Simulation summary

tetragonal polymorph of ZrO$_{2}$ (P42/nmc) with 6.25% of its cation sites taken by Ba and 12.5% by Ta, no applied stress, one SQS realization with cell contents Zr$_{26}$Ta$_{4}$Ba$_{2}$O$_{64}$ by r2SCAN+rVV10 (remark: the tetragonal cell is distorted, and is tetragonal only on average) → mean Bader charge of Ta 3.03 e, mean Bader charge of Zr 2.69 e, mean Bader charge of Ba 1.55 e, mean Bader charge of O -1.33 e